DFT results

DFT (r2SCAN) predicts that intermetallic YScPt6 in #123 has a permittivity at 633 nm (ε1) of 22 and a permittivity at 633 nm (ε2) of 24.
DFT (r2SCAN) predicts that Sr2Pt4Ge3P in P-4m2 has a permittivity at 633 nm (ε1) of -7.7 and a permittivity at 633 nm (ε2) of 13.
DFT (r2SCAN) gives ScRhCu2 in I4/mmm a permittivity at 633 nm (ε1) of 6.2 and a permittivity at 633 nm (ε2) of 22.
DFT (r2SCAN) predicts that HfTaB4 in P6/mmm has a permittivity at 633 nm (ε1) of -7.3 and a permittivity at 633 nm (ε2) of 16.
DFT (r2SCAN) predicts that intermetallic CoIrGa2 in #225 has a permittivity at 633 nm (ε1) of -2.5 and a permittivity at 633 nm (ε2) of 24.
DFT (r2SCAN) predicts that intermetallic Pd4Bi in #74 has a permittivity at 633 nm (ε1) of -6.7 and a permittivity at 633 nm (ε2) of 24.
DFT (r2SCAN) predicts that zirconium selenide (ZrSe) in #194 has a permittivity at 633 nm (ε1) of 0.47 and a permittivity at 633 nm (ε2) of 17.
DFT (r2SCAN) predicts that intermetallic Hf2MoRu in #123 has a permittivity at 633 nm (ε1) of -3.2 and a permittivity at 633 nm (ε2) of 21.
DFT (r2SCAN) gives intermetallic La2IrPtZn in #129 a permittivity at 633 nm (ε1) of 0.19 and a permittivity at 633 nm (ε2) of 23.
DFT (r2SCAN) gives intermetallic SrNiPd2In4 in #166 a permittivity at 633 nm (ε1) of -5.3 and a permittivity at 633 nm (ε2) of 13.
DFT (r2SCAN) gives Au4La2Ge3Sb in #115 a permittivity at 633 nm (ε1) of -0.28 and a permittivity at 633 nm (ε2) of 22.
DFT (r2SCAN) gives lanthanum ruthenium tin boride (LaRu2Sn2B) in #123 a permittivity at 633 nm (ε1) of 6.2 and a permittivity at 633 nm (ε2) of 14.